Al(132) surface (Fm-3m, cubic), unreconstructed (111) vicinal by r²SCAN+rVV10 on rescaled PBEsol geometries (remark: not checked against measurements) => specific surface energy 1.29 J m-2; vs expt.: Al (Fm-3m): mean surface energy = 0.98 J/m² (solid-vapor surface)
hydroxylated α-Al₂O₃(0001) surface with 15.3 bridging OH groups per nm², surface O atom (bonded to H and 2 Al, and to Zr of the adsorbate; donating 2 H bonds to O; level with the adsorbate-free surface's top heavy atom; one of 2 alike) beside the adsorbed product of the step O-H* + ZrCl4 → O-ZrCl3* + HCl, surface concentration Γ = 0.73 nm⁻² by HSE06 ΔSCF on r²SCAN+rVV10 geometries (remark: its lab check passed, but had no case like this; the product may have lower forms) => O 1s XPS binding energy referred to the vacuum level of the surface before adsorption and calibrated to a single measured peak 535.89 eV, O 1s relative binding energy (substrate line set to zero) 1.74 eV
S at the Ir Σ11 (113) symmetric tilt GB with [1-10] tilt axis (fcc), on an Ir site at a distance of 1.6 Å from the grain boundary plane, 1 solute atom per 0.86 nm² of boundary by r2SCAN (remark: this method missed its lab check) => segregation energy ΔE_seg from a bulk Ir substitutional site (negative if bound) -0.49 eV
B segregated to the coincidence interface between Mo(110) and Ru(0001), one impurity atom per 1.05 nm², near-coincidence match of 15:16 surface cells, in-plane rotation 24.7°, misfit accommodated by straining the ruthenium 3% and 0.9% by RPBE (remark: not checked against measurements; an idealized interface, with no sites tried inside the Ru) => E_seg at the most stable segregation site, relative to an interstitial site in bulk Mo (negative if bound) -1.76 eV
coincidence interface of Rh(111) with N-terminated wurtzite AlN(000-1), 4:3 lattice match, 30° rotation, strains of -0.1% and -0.1% in AlN by r²SCAN+rVV10 (remark: not checked against measurements; an idealized interface) => work of cleavage in Rh, interfacial layer retained at the interface 5.00 J m-2
oxidative-addition channel of the gas-phase Ir(acac)(CO) + CH₄ reaction leading to IrH(acac)(CH₃)(CO), acac: acetylacetonate by ωB97X-D3(BJ) => C···H distance for the cleaved bond in the product 2.52 angstrom, C-H Mayer BO (cleaved bond, product) 0.03, r(Ir–C) for the bond formed in the product 2.06 angstrom, Mayer bond order (MBO) of the newly formed Ir–C bond in the product 1.00, r(Ir–H) for the bond formed in the product 1.53 angstrom, Mayer bond order (MBO) of the newly formed Ir–H bond in the product 0.97
a-In–Ga–Zn–O with cation ratio In:Ga:Zn = 2:1:2, In atom (bonded to 6 O at 2.07 to 2.49 Å), defect-free quenched configuration #3 by HSE06 on r²SCAN geometries (remark: such values missed their lab check, which had only other elements; a learned potential made the glass) => C_Q(¹¹⁵In) -272 MHz
short-circuited W(110)/Pca2_1-Hf₀.₅Zr₀.₅O₂(001)/W(110) heterostructure, 8 cation planes thick, ordered alloy, bcc W strained to fit the film, abrupt single-domain model, polarization counted from cubic fluorite, with 1/2 O added for each outermost cation at its top interface, polarized toward the top interface, planes counted from the interface that the polarization points away from by r²SCAN+rVV10 (remark: not checked against measurements) => layer-averaged cation Bader charge (cation layer 1) 2.44 e, layer-averaged cation Bader charge (cation layer 2) 2.67 e, layer-averaged cation Bader charge (cation layer 3) 2.67 e, layer-averaged cation Bader charge (cation layer 4) 2.67 e, layer-averaged cation Bader charge (cation layer 5) 2.67 e, layer-averaged cation Bader charge (cation layer 6) 2.67 e
W (Im-3m, cubic), point defect Brᵢ, energetically most favorable site, Br–W coordination number 5, host W moved off regular sites, Br supplied by HBr releasing H₂ by PBEsol on rescaled r²SCAN geometries (remark: not checked against measurements; the small cell strains the interstitial, raising its energy) => solution energy without ZPE correction 11.19 eV, solution energy including r2SCAN zero-point energy 11.22 eV
H-covered Si₀.₅Ge₀.₅(100)-(2×1) in which both atoms of every dimer carry one H each, reaction Ge-H* + PCl3 → Ge-Cl* + PHCl2, 1.22 nm² supercell, gas pressure 10 Pa by transition-state theory on rev-vdW-DF2//r²SCAN+rVV10 (remark: this method missed its lab check on sticking probabilities; a lower path may exist; one random arrangement of the alloy) => Arrhenius activation energy of the surface reaction starting from the adsorbed state at 250 °C 1.06 eV, log10 of the rate constant from the adsorbed state in s⁻¹ at 250 °C 1.8, log10 kr (reverse reaction, kr in s⁻¹) at 250 °C -1.4, log10 of the reaction probability per surface collision at 250 °C -12.0
GaN(0001), with OH on three in four of the top Ga atoms and H2O on the rest, surface Ga atom (bonded to O and 3 N; 1.8 Å below the surface's top heavy atom; one of 12 alike) by r²SCAN ΔSCF on r²SCAN+rVV10 geometries (remark: its lab check passed, but had no case like this; the slab has an unscreened polarization field; the surface is metastable, as it has a lower form; the slab's own field lowers the top's lines by roughly 0.2 eV against the substrate's) => Ga 2p3/2 relative binding energy (substrate line set to zero) -0.06 eV, initial-state term of ΔEB(Ga 2p3/2) relative to the substrate line -0.37 eV
4H-SiC, nearest-neighbor Nᵢ–Hᵢ pair, 4H polytype, charge +1, spin 1/2, about Cs symmetry, nucleus: Si with 4 C at 1.84 to 1.88 Å, 2.65 Å from the atom with the most spin, mean of 2 alike by HSE06 (remark: the isotropic part lacks core polarization) => isotropic hyperfine interaction with the ²⁹Si nucleus -44.2 MHz, anisotropic ²⁹Si hyperfine constant b (A∥ = a + 2b) -13.1 MHz